First-principles data

substitutional Sb at the Si site near the interface between SiO2 and the polar faces of 4H-SiC, interface 2: SiO2 on C-face 4H-SiC(000-1), depth in SiC: 1.3 Å, nearest neighbors of site: 4 C by r2SCAN meta-GGA (remark: one site in one model; includes a wider rearrangement of the stack; not converged with the cell's size; the same calculation in HSE06 missed its lab check) → effective correlation energy U (charge 0) -2.58 eV